Q: What does r2SCAN give for the (11-20) surface plane of titanium tin nitride (Ti2SnN) [R3m] (6.1 Å film)?
A: The work function φ is 3.75 eV.